First-principles data

* YSnVS5 (space group P4/nmm): r²SCAN+rVV10 E_f -1.05 eV/atom
* monoclinic Ba2CuTe3 (space group C2/m, monoclinic): r²SCAN E_f -1.34 eV/atom
* Mo2SiO7 (space group C2): r²SCAN+rVV10 D_calc 4.83 g cm⁻³, formation energy with respect to competing phases 145 meV/atom, cohesion energy 5.94 eV/atom
* Ga7B3 (space group P21/m): r²SCAN D_calc 5.11 g cm⁻³, formation energy with respect to competing phases 67 meV/atom, cohesion energy 3.78 eV/atom, electronic density of states at the Fermi level N(E_F) 0.14 per eV per atom
* cubic F4Si (space group I-43m, cubic): HSE calculated E_gap 10.29 eV
* trigonal As2Ca3Ge4Mn (space group P-3m1, trigonal): r²SCAN volume per atom 23.8 A^3/atom
* kappa-Al2O3, start: r²SCAN: GW (G₀W₀@r²SCAN) calculated E_gap 8.56 eV; vs expt.: Al2O3 (hR10, R-3c): band gap = 8.7 eV (ceramic, >99% purity)
* Ca3ZrO5 (space group Pnnm): r²SCAN E_f -3.36 eV/atom